Computed values

HSE06-D3(BJ)//r2SCAN+rVV10 run on amorphous SiO₂ with a methylated surface, used as a model of SiOCH, having 2.8 Si-CH₃ and 1.4 OH per square nanometer, bis(ethylcyclopentadienyl)ruthenium adsorbed on a full inhibitor layer of HCOOH (bound by HCOOH + OH* → CHO2* + H2O; 1.4 per nm²), less one molecule per cell,, surface cell area 1.45 nm² (remark: not checked against measurements; one patch of a glass that a learned potential made; the slab may have a lower form) finished: adsorption energy for molecular (undissociated) adsorption, negative if favorable = -0.76 eV